Computed values

Ir(111) bearing 5.9 terrace Cl per nm², etch step *IrCl3 + *Cl → IrCl4(g) (the Ir is an adatom, and takes Cl from the terrace), 1.02 nm² cell | r2SCAN+rVV10 | Bader charge of the reacting Ir atom at the transition state 0.71 e | Bader charge of the reacting Cl atom at the transition state -0.36 e